DFT results

Task: estimate the r2SCAN+U result for AgMnP$_2$O$_7$ (space group P2$_1$/c).
Answer: nearest neighbours (P–O) 1.49 Å, nearest neighbours (Mn–O) 1.91 Å and nearest neighbours (Ag–O) 2.39 Å

Task: estimate the r2SCAN result for LaCuTa$_2$O$_7$Cl (space group P4/mmm).
Answer: nearest neighbours (Ta–O) 1.78 Å, nearest neighbours (Cu–O) 1.82 Å, nearest neighbours (La–O) 2.66 Å and nearest neighbours (Cu–Cl) 2.74 Å

Task: estimate the r2SCAN result for Y$_5$ScAl$_4$ (space group P4/mmm).
Answer: nearest neighbours (Y–Al) 3.11 Å and nearest neighbours (Y–Sc) 3.42 Å

Task: estimate the r2SCAN result for Eu$_2$O$_2$(CO$_3$) (space group Cmcm).
Answer: nearest neighbours (C–O) 1.28 Å and nearest neighbours (Eu–O) 2.30 Å